Calculated properties

Crystal & Space group & Method & Remark & Energy of mixing from LiO and NaO in the C2/m structure [meV/atom] \\
\hline
Li1 Na5 O6 & #8 & LDA & doubtful: it includes the strain energy of another functional's geometry & 15.54 \\